Calculated properties

According to PBE0-D3(BJ)//ωB97X-D3(BJ), the gas-phase adduct of In(CH3)2F with HF preceding protonolysis to In(CH3)F2 and CH4 (singlet) (remark: not checked against measurements) has a H(298 K) − ΣH(free reactants, 298 K) of -69.3 kJ mol⁻¹.
According to HSE06 on r²SCAN geometries, 4H-SiC:Mg (P63mc, [Mg] = 3.0×10²¹ cm⁻³, 6.25% of C sites) (periodic array of neutral dopants, site beside 4 Si (quasi-cubic), at the undoped r2SCAN lattice, site symmetry 1, no spin-orbit coupling) (remark: not checked against measurements; the structure may be peculiar to so small a cell; another form is close in energy, and other methods may prefer it) has a dopant-induced energy shift of the lowest-lying state split from the valence-band edge of -0.231 eV, a spectral weight carried by the lowest component of the split valence band maximum of 39 %, a doping shift ΔEv of the second-lowest-energy component of the split VB edge of -0.173 eV and a share of the valence-band-edge spectral weight in the second-lowest split level of 33 %.
At the DFT (PBEsol) level, the band of the bend of CH bonded to two C and Hf (mixed with the C-C stretch of CH bonded to two C and Hf; the highest in wavenumber of 6 such; 4 modes per cell) at the reacting site after the step O-H* + HfCp2Me2 → O-Hf(C5H5)2Me* + CH4 on α-cristobalite SiO2(101) slab bearing 4.9 single silanols (≡Si-OH) per square nanometer of surface (1.6 nm² cell) (remark: not checked against measurements; the product may have lower forms; rough, from few k-points) shows a per-cell infrared absorption intensity summed over x and y in the surface plane of 11 km/mol.
At the r2SCAN meta-GGA level, cleavage through a sheet of Ru on Ir sites in the (111) plane of Ir (Fm-3m) (3.91 Ru per nm² or 1 per 4 primitive cells of the plane, neutral cell, cut between atomic planes 2.22 Å apart) (remark: may be of another magnetic state) shows an unrelaxed W_sep at large separation of 5.320 J m⁻².
According to RPBE//rev-vdW-DF2, N,N'-dimethylacetamidinate transfer from adsorbed Al(CH3CH(CH2)CH3)(Me-amd) to the Al/Ru-terminated RuAl(110) surface leaving adsorbed Al(CH3CH(CH2)CH3) (Me-amd: N,N'-dimethylacetamidinate) has a barrier height from the adsorbed reactant to the transition state of 0.37 eV.
According to r²SCAN+rVV10, the ligand transfer F* + SOCl2 → Cl* + SOFCl, which hands Cl to a top Hf atom (originally bonded to 6 F) on amorphous HfF4 (1.39 nm² cell) (remark: one site of one small amorphous model) has a TS Bader partial charge on the reacting F atom of -0.70 e, a TS Bader partial charge on the reacting Hf atom of 2.85 e, a TS Bader partial charge on the reacting S atom of 1.99 e and a TS Bader partial charge on the reacting Cl atom of -0.62 e.
According to HSE06 hybrid DFT, N_O-H complex near the a-HfO2/a-In2O3 interface (5.5 Å into the amorphous In2O3 from interface 1) (remark: one site in one model; a metastable level; the glass itself may hold the carrier; the passivant doesn't stay bonded at the defect; includes a wider rearrangement of the stack; this method missed its lab check) has a thermodynamic charge-state transition energy (+2/+1) measured from the valence band top of amorphous In2O3 of 1.56 eV.
At the DD-PBE0 on HSE06 geometries level, a Re-on-Ga substitution in beta-Ga2O3 (#12) (charge +3, spin 1/2, on the Ga site with 6 O at a mean 2.00 Å, about Cs symmetry, nucleus: O with 1 Re at 1.88 Å and 2 Ga at 1.92 to 2.13 Å, 1.88 Å from the atom with the most spin, mean of 2 alike) shows a ¹⁷O A_iso of -0.79 MHz, a ¹⁷O anisotropic hfi parameter (A∥ − a)/2 of -12.4 MHz, an oxygen-17 quadrupole coupling constant (QCC) of -2.31 MHz and a site spin magnetisation (Voronoi-cell integration) of 0.061 electrons.
According to r2SCAN meta-GGA, iodine trapped by the silicon vacancy in Ni3Si (#221) (I next to 12 Ni, including the vacancy's formation, I taken from I2 gas, removed Si referred to the pure element) (remark: not checked against measurements) has a solution energy E_sol excluding zero-point energy of 4.64 eV and an E_sol (with ZPE) of 4.67 eV.
According to HSE06 hybrid DFT, a Ti-on-Ga substitution in zinc-blende GaP (charge -1, spin 1, about Td symmetry) has a net spin magnetization summed over all Ga sites of 0.18 electrons, a net spin magnetization summed over all P sites of 0.19 electrons and a net spin magnetization summed over all Ti sites of 1.64 electrons.
According to r²SCAN+rVV10//rev-vdW-DF2, N2O* dissociation to NO* + N* on CO/Mo(110) with 10.7 CO species/nm² (1.12 nm² cell) (remark: not checked against measurements; an adsorbed state may be short-lived) has a reaction energy relative to isolated adsorbed species, without coadsorbate interactions of -1.64 eV.
According to PBEsol on r²SCAN+rVV10 geometries, (Zn, Nb) co-doped SrZrO3 perovskite (1 Zn and 2 Nb on Zr sites per 8 f.u.) (lowest arrangement found, stress-free, space group P-1, pseudocubic axes a ≤ b ≤ c) (remark: not checked against measurements) has a mean Born dynamical charge of niobium in the a direction of 7.23 e, an avg. Nb Born effective charge (BEC, bb component) of 6.85 e, a mean Nb Born charge Z* parallel to the c axis of 6.83 e, a mean Born dynamical charge of zirconium in the a direction of 6.03 e, an avg. Zr Born effective charge (BEC, bb component) of 6.04 e and a mean Zr Born charge Z* parallel to the c axis of 6.03 e.
According to HSE06 on r²SCAN+rVV10 geometries, wurtzite ZnO doped with Ga (12.5% of cation sites), charge-compensated by cation vacancies (6.25% of cation sites) (stress-free, one quasi-random Zn39Ga6O48 cell, uniform polarization reversal through the layered hexagonal structure) has a calculated band gap Eg (at the transition state) of 2.81 eV.
At the optB88-vdW on rev-vdW-DF2 geometries level, an ordered monolayer of the carboxylic acid C13H10O2 (R-COOH → RCOO* + ½ H2, R = biphenyl-4-yl) on bare Ni(111) surface (4.81 molecules per nm², 2 per cell) (remark: not checked against measurements) shows a grafting energy per molecule from the vapour onto the ungrafted surface (favourable when negative) of -1.92 eV.
At the r2SCAN meta-GGA level, Ga vacancy point defect near the junction of GaN(0001) and Al0.25Ga0.75N lattice-coherent with it in the plane (6.1 Å into the Al0.25Ga0.75N from interface 2, the N face, (000-1), of GaN against Al0.25Ga0.75N, at a site bonded to 4 N) (remark: one site in one model; the same calculation in HSE06 missed its lab check) shows a defect transition level (0/-1) above EV of GaN of 0.86 eV, a defect transition level (-1/-2) above EV of GaN of 1.22 eV and a defect transition level (-2/-3) above EV of GaN of 1.61 eV.
At the DD-PBE0 on HSE06 geometries level, an Al-on-Zr substitution paired with a N-on-O substitution in ordered Hf0.5Zr0.5O2 (#7) (polar orthorhombic phase, Hf and Zr in alternate (001) planes, charge -1, spin 1/2, on the O site with 1 Hf and 2 Zr at a mean 2.11 Å, about C1 symmetry, nucleus: Hf with 6 O at 2.02 to 2.32 Å and 1 N at 2.22 Å, 2.22 Å from the atom with the most spin) shows a site spin magnetisation (Voronoi-cell integration) of -0.003 electrons.